1. PdNi3V8 (C2/m): SG4 density of states within about 0.4 eV of the Fermi level 1.057 states/eV per atom, energy of mixing from V2Pd and V2Ni in the Fmmm structure 6.134 meV/atom
2. Bi2Ba2O2TeS2 (C2/m): GGA-PBEsol static dielectric constant 48